Simulation summary

1. tetragonal Zn<sub>2</sub>Au<sub>2</sub>La (space group I4/mmm): r2SCAN+SOC (remark: doubtful: it includes the strain energy of another functional's geometry) formation energy -0.64 eV/atom
2. hexagonal Ag<sub>3</sub>Gd<sub>3</sub>Si<sub>2</sub>Ge (space group P-62m): PBEsol formation energy -0.67 eV/atom
3. trigonal Ga<sub>2</sub>Mg<sub>2</sub>S<sub>2</sub>Se<sub>3</sub> (space group P-3m1): LDA (remark: doubtful: it includes the strain energy of another functional's geometry) formation energy -1.01 eV/atom
4. hexagonal GaPt<sub>2</sub>Y (space group P6<sub>3</sub>/mmc): r2SCAN-L (remark: doubtful: it includes the strain energy of another functional's geometry) formation energy -1.07 eV/atom
5. TiFeCoGa (space group F-43m): r2SCAN-L (remark: doubtful: it includes the strain energy of another functional's geometry) formation energy -0.45 eV/atom
6. monoclinic Sb2SSeTe (space group Cm), two-dimensional structure, thickness 1 layer: rVV10 formation energy -0.15 eV/atom
7. rhombohedral B<sub>6</sub>P (space group R-3m): PBEsol formation energy -0.29 eV/atom [experiment: formation enthalpy -0.19204 eV/atom (298 K, from white phosphorus; uncertainty up to 25 kcal/mol; assumed Debye temperature used, vapour equilibrium)]
8. pyrochlore Sc<sub>2</sub>Si<sub>2</sub>O<sub>7</sub>: PBEsol formation energy -3.26 eV/atom
9. tetragonal InZnScY (space group P4<sub>2</sub>/mmc): r2SCAN formation energy -0.46 eV/atom
10. Ta2Nb2Ru (space group I4/mmm): LDA (remark: doubtful: it includes the strain energy of another functional's geometry) formation energy -0.20 eV/atom
11. triclinic ordered Sr<sub>1.5</sub>Ca<sub>0.5</sub>Al<sub>2</sub>O<sub>5</sub> (space group P1): PBEsol formation energy -3.05 eV/atom
12. trigonal ZrAl<sub>2</sub>PbO<sub>6</sub> (space group P-3m1): r2SCAN+rVV10 formation energy -2.79 eV/atom
13. rhombohedral ordered Hf<sub>0.5</sub>Zr<sub>1.5</sub>IrGa<sub>3</sub> (space group R3m): PBEsol formation energy -0.66 eV/atom
14. YTe2 (space group P4/nmm): PET-OMAD-S (machine-learned potential) formation energy -1.23 eV/atom
15. orthorhombic Ru<sub>2</sub>SrGe<sub>2</sub> (space group Fddd): PET-MAD-S 1.6 (machine-learned potential) formation energy -0.55 eV/atom
16. tetragonal Zn<sub>3</sub>Pd<sub>2</sub>Ti (space group P4mm): r2SCAN formation energy -0.43 eV/atom
17. Cd3Zn2S2Se3 (space group R3m): PBEsol formation energy -0.62 eV/atom
18. tetragonal Co<sub>4</sub>ZrP<sub>2</sub> (space group P4<sub>2</sub>/mnm): HSE06 (remark: doubtful: it includes the strain energy of another functional's geometry) formation energy -0.72 eV/atom
19. CsRbScAgF6 (space group R3): LDA formation energy -3.11 eV/atom
20. tetragonal La<sub>2</sub>CaAs<sub>2</sub> (space group P4/mbm): r2SCAN formation energy -1.45 eV/atom
21. orthorhombic IrCoTi<sub>2</sub>Ge<sub>2</sub> (space group Pmc2<sub>1</sub>): LDA (remark: doubtful: it includes the strain energy of another functional's geometry) formation energy -0.72 eV/atom
22. triclinic Ir<sub>4</sub>SbAs<sub>3</sub>Te<sub>4</sub> (space group P1): HSE06 (remark: doubtful: two programs disagree under PBEsol) formation energy -0.63 eV/atom
23. orthorhombic PdSr<sub>3</sub>Ba<sub>2</sub> (space group Immm): BEEF-vdW (remark: doubtful: it includes the strain energy of another functional's geometry) formation energy -0.24 eV/atom
24. Sc6MoAs2 (space group P-62m): PET-OMAD-S (machine-learned potential) formation energy -0.70 eV/atom
25. CsAuS2 (space group P4/mbm): PBEsol formation energy -0.61 eV/atom
26. CoPd2Sb8 (space group P-1): BEEF-vdW (remark: doubtful: it includes the strain energy of another functional's geometry) formation energy -0.08 eV/atom
27. monoclinic ZrRb<sub>2</sub>Cl<sub>4</sub>Br<sub>2</sub> (space group C2/m): r2SCAN formation energy -2.19 eV/atom
28. ZrAlNb2C3 (space group Cm): SCAN (remark: doubtful: it includes the strain energy of another functional's geometry) formation energy -0.44 eV/atom
29. Sr2P (space group Fd-3m): PBEsol formation energy -0.87 eV/atom
30. tetragonal GaTi<sub>3</sub>N (space group P4/mbm): LDA (remark: doubtful: it includes the strain energy of another functional's geometry) formation energy -1.25 eV/atom
31. trigonal Zr<sub>3</sub>Hf<sub>2</sub>N<sub>4</sub> (space group P-3m1): r2SCAN+SOC (remark: doubtful: it includes the strain energy of another functional's geometry) formation energy -1.73 eV/atom
32. CoAsTe (space group P213): HSE06 formation energy -0.25 eV/atom